First-principles data

Within r2SCAN+rVV10, Ge3P7Se3 in P21, no. 4 is found to have a net magnetic moment μ of 0.00 Bohr magnetons per atom.
Mn2U2C3 in C2/m, no. 12 was studied in r2SCAN, from the optical spectrum, where its intraband plasma energy ħω_p equals 1.60 eV.
Within r²SCAN, AlZnRb2As2Br in Cmme, no. 67 is found to have a V/N of 27.8 Å³ per atom.
ThYB5 in Pnma, no. 62 was studied in r²SCAN, where its fraction of the positive contribution to thermal expansion canceled by modes with negative Grüneisen parameters at 300 K (r2SCAN) equals 0.00 %, its orientationally averaged coefficient of linear thermal expansion αL at 300 K from fully quasiharmonic r²SCAN calculations equals 5.9 ppm/°C and its r2SCAN thermal pressure coefficient between 300 and 1000 K equals 3.07 MPa/K.
Ta2H3 in Fdd2, no. 43 was studied in r²SCAN, where its V/N equals 8.6 Å³ per atom.
TaV3O20P4 in I4, no. 79 was studied in r2SCAN+U, where its V/N equals 11.4 Å³ per atom.
Within r2SCAN+rVV10, Ta3As2 in I4/mmm, no. 139 is found to have an ωp,mid/ωp,max (principal values) of 1, a flat-surface solar absorptance of 45 %, a luminous transmittance in daylight (10 nm film) of 18 %, a −ε′/ε″ (633 nm) of 0.00, an optical reflectance for 633 nm light of 54 % and a 633 nm reflectivity contrast between light polarizations of 7 points.
Within r2SCAN's bands fitted to HSE06's (with spin-orbit coupling), Pb4CaSe5 in I4/m, no. 87 (temperature: 600, bands: hse06, doping: 19) is found to have a HSE06+SOC band gap of the bands used (negative for band overlap) of 0.91 eV.
Within r2SCAN+U, LiFe2Rh3O8 in P4332 is found to have an elastic shear modulus of 62 GPa and an elastic modulus (E) of 168 GPa.
Within r²SCAN, Sn4As in R-3m, no. 166 is found to have a bulk modulus of 52 GPa.
Within a model fitted to full electron-phonon transport (PBEsol, on bands fitted to HSE06's, with spin-orbit coupling), Al2SnTe in I-42d (carriers: holes) is found to have a peak directionally averaged thermoelectric power factor for holes, predicted by a model fit to full matrix elements of 19 μW/(cm K²).
Within r²SCAN, the (100) face of PtMgTeO6 in P42nm, no. 102 is found to have a specific surface energy of 1.61 J m-2.
Within HSE, Na2TaNbO4 in Pmma is found to have a computed minimum vertical gap between the valence and conduction bands of 2.50 eV.
Within r2SCAN+rVV10, BiY2CaTe2 in Immm, no. 71 is found to have a theoretical density of 6.17 g/cc, a crystal binding energy relative to isolated atoms of 4.59 eV/atom and an electronic density of states at the Fermi level N(EF) of 0.336 per eV per atom.
Zn2CuS2I in P3m1, no. 156 was studied in r²SCAN, where its V/N equals 21.9 Å³ per atom.
Within HSE, SnZnO2F2 in Pmmm, no. 47 is found to have a computed bandgap energy of 3.09 eV.